DFT results

compound  symmetry  functional  remark  LiO–NaO mixing energy (C2/m endmembers as reference) [meV atom⁻¹]
NaLi3O4  Cm  PBEsol+D3  doubtful: the cell and its end members may not have kept one structure  58.83
LiNa3O4  Cm  AM05  doubtful: the cell and its end members may not have kept one structure  38.13